* bare Ru(0001), reaction Hf(OtBu)4 → C16H35HfO4* + H* (by C-H scission; Hf(OtBu)4 = tetrakis(tert-butoxo)hafnium), 1.57 nm² cell: r²SCAN+rVV10 d$_{TS}$(C–H) of the bond cleaved in the reaction 1.55 Å, lower bound on ν$_{imag}$ of the transition state 1004 cm^-1, ΔZPE‡ relative to the separated reactants -0.23 eV
* Rh(111) clean surface, reaction NMe2* → MeN=CH2* + H* (ligand's decomposition on a metal; following HNMe2 → NMe2* + H), A = 0.99 nm² per surface cell: r²SCAN+rVV10 (remark: r2SCAN+rVV10's magnetism here may be an artefact) d(C–H) at the TS (bond cleaved) 1.47 Å, lower bound on the magnitude of the imaginary frequency at the transition state 811 cm^-1
* TiN(100) (clean surface), reaction BuCCH → C6H9* + H* (by C-H scission, on the surface's metal atoms; BuCCH = 1-hexyne), A = 1.16 nm² per cell: r²SCAN+rVV10 d$_{TS}$(C–H) of the bond cleaved in the reaction 1.66 Å, lower bound on ν$_{imag}$ of the transition state 663 cm^-1, ΔZPE‡ relative to the separated reactants -0.15 eV
* bare Mo(110), reaction benzotriazole → C6H4N3* + H* (by C-H scission), 1.12 nm² cell: r²SCAN+rVV10 d$_{TS}$(C–H) of the bond cleaved in the reaction 1.59 Å, lower bound on ν$_{imag}$ of the transition state 1182 cm^-1